First-principles data

With r2SCAN+rVV10, we obtain for W2Ga4Ge (space group P4/mbm) a density of 10.76 g/cm³, an energy above competing phases of 194 meV/atom, a cohesive energy of 4.57 eV/atom and a states at Fermi level of 0.38 per eV per atom.
With r2SCAN+rVV10, we obtain for Ge5SbTe4 (space group I4/mmm) a density of 6.47 g/cm³, an energy above competing phases of 100 meV/atom, a cohesive energy of 3.28 eV/atom and a states at Fermi level of 0.28 per eV per atom.
Calculations on Ca4NiO3 (space group P4mm) with LDA yield a density of 3.85 g/cm³, an energy above competing phases of 120 meV/atom and a states at Fermi level of 0.09 per eV per atom.
Calculations on AlSiP3 (space group Pnma) with r2SCAN+rVV10 yield a density of 2.67 g/cm³, an energy above competing phases of 76 meV/atom and a cohesive energy of 4.16 eV/atom.
Calculations on Tl2HgS4 (space group Pnma) with r2SCAN+rVV10 yield a density of 7.04 g/cm³, an energy above competing phases of 133 meV/atom, a cohesive energy of 2.67 eV/atom and a states at Fermi level of 0.06 per eV per atom.
Calculations on FeMoN2 (space group P63/mmc) with r²SCAN yield a density of 7.69 g/cm³, an energy above competing phases of -15 meV/atom, a cohesive energy of 5.37 eV/atom and a states at Fermi level of 0.38 per eV per atom.
Calculations on delafossite CuRhO2 with r2SCAN+U yield a density of 7.02 g/cm³ and an energy above competing phases of -50 meV/atom.
With r2SCAN+rVV10, we obtain for GaSiSe (space group R-3m) a density of 4.22 g/cm³, an energy above competing phases of 4 meV/atom and a cohesive energy of 3.96 eV/atom.
Calculations on Cs5SnP3 (space group P21/c) with r²SCAN yield a density of 4.27 g/cm³, an energy above competing phases of 23 meV/atom and a cohesive energy of 2.34 eV/atom.
With r2SCAN+rVV10, we obtain for tetragonal magnesium fluoride a density of 3.21 g/cm³, an energy above competing phases of -3810 meV/atom and a cohesive energy of 5.07 eV/atom. In the lab, MgF2 (P42/mnm) shows a density of 3.15 g/cm³ (sellaite, specific gravity) and a cohesive energy of 336.82 kcal/mol (single crystal, atomization enthalpy at 298.15 K).
Calculations on WCl2F (space group Cmcm) with r2SCAN+U+rVV10 yield a density of 5.04 g/cm³ and an energy above competing phases of 96 meV/atom.
With r2SCAN+rVV10, we obtain for Na2Si2S5 (space group Cmcm) a density of 2.13 g/cm³, an energy above competing phases of -16 meV/atom and a cohesive energy of 4.09 eV/atom. As measured, Na2Si2S5 (orthorhombic) has a density of 2.09 g/cm³ (experimental density).
Calculations on CuNi3O4 (space group P4122) with r2SCAN+U+rVV10 yield a density of 6.88 g/cm³ and an energy above competing phases of 40 meV/atom.
With r²SCAN, we obtain for C7N (space group R3m) a density of 2.31 g/cm³, an energy above competing phases of 149 meV/atom, a cohesive energy of 7.11 eV/atom and a states at Fermi level of 0.22 per eV per atom.
Calculations on Li2CoFeO4 (space group R-3m) with r2SCAN+U yield a density of 4.69 g/cm³ and an energy above competing phases of 29 meV/atom.
Calculations on WSiC2 (space group P63mc) with r²SCAN yield a density of 9.47 g/cm³, an energy above competing phases of 413 meV/atom and a cohesive energy of 6.79 eV/atom.
With r2SCAN+rVV10, we obtain for HgZn2Te3 (space group Cc) a density of 6.57 g/cm³, an energy above competing phases of 4 meV/atom and a cohesive energy of 2.34 eV/atom.
Calculations on BaTeF6 (space group P212121) with r2SCAN+rVV10 yield a density of 5.49 g/cm³, an energy above competing phases of 15 meV/atom and a cohesive energy of 4.31 eV/atom.
Calculations on MgZr2N3 (space group Immm) with r²SCAN yield a density of 5.94 g/cm³, an energy above competing phases of 19 meV/atom, a cohesive energy of 6.30 eV/atom and a states at Fermi level of 0.20 per eV per atom.
With r2SCAN+rVV10, we obtain for SnC2H6F2 (space group P21/c) a density of 2.73 g/cm³, an energy above competing phases of 80 meV/atom and a cohesive energy of 3.90 eV/atom.
With r²SCAN, we obtain for Pd6SiSb2 (space group P-62m) a density of 10.21 g/cm³, an energy above competing phases of -4 meV/atom, a cohesive energy of 4.35 eV/atom and a states at Fermi level of 0.44 per eV per atom.
Calculations on Sn6SiO8 (space group F-43m) with r²SCAN yield a density of 5.19 g/cm³, an energy above competing phases of 54 meV/atom and a cohesive energy of 4.80 eV/atom.
Calculations on Pa2ReC2 (space group I4/mmm) with r²SCAN yield a density of 13.76 g/cm³, an energy above competing phases of 73 meV/atom, a cohesive energy of 7.49 eV/atom and a states at Fermi level of 0.90 per eV per atom.
With r²SCAN, we obtain for Fe2Cu (space group I4/mmm) a density of 8.13 g/cm³, a cohesive energy of 4.24 eV/atom and a states at Fermi level of 1.06 per eV per atom.
Calculations on NaCd2AlTe4 (space group Pmn21) with r2SCAN+rVV10 yield a density of 4.75 g/cm³, an energy above competing phases of 21 meV/atom and a cohesive energy of 2.84 eV/atom.
With r²SCAN, we obtain for TiPt5Cd2 (space group P4/mmm) a density of 16.18 g/cm³, a cohesive energy of 5.05 eV/atom and a states at Fermi level of 0.268 per eV per atom.
With r²SCAN, we obtain for PtAlGe (space group F-43m) a density of 9.40 g/cm³, a cohesive energy of 5.07 eV/atom and a states at Fermi level of 0.342 per eV per atom.
With r2SCAN+rVV10, we obtain for LiTaCoGa (space group F-43m) a density of 10.48 g/cm³ and a cohesive energy of 4.77 eV/atom.
Calculations on La2Bi4O9 (space group C2) with r²SCAN yield a density of 8.25 g/cm³, an energy above competing phases of 58 meV/atom and a cohesive energy of 4.92 eV/atom.
With r²SCAN, we obtain for YTiRuO6 (space group C2/m) a density of 5.07 g/cm³, an energy above competing phases of 21 meV/atom and a cohesive energy of 6.22 eV/atom.
With r²SCAN, we obtain for MnFe5Si2 (space group P4/mmm) a density of 7.27 g/cm³, an energy above competing phases of 70 meV/atom, a cohesive energy of 4.66 eV/atom and a states at Fermi level of 0.57 per eV per atom.
Calculations on β-SbO2 (space group C2/c) with r2SCAN+rVV10 yield a density of 6.72 g/cm³, an energy above competing phases of -92 meV/atom and a cohesive energy of 4.40 eV/atom. In the lab, SbO2 (phase not stated) shows a density of 6.64 g/cm³ (artificial, from specific gravity) and a cohesive energy of 4.1853 eV per atom (0 K).